DFT-PBE gives Mg<sub>2</sub>In<sub>5</sub>Ga [P4/mmm] a shear modulus of 7 GPa and a Young's modulus of 21 GPa.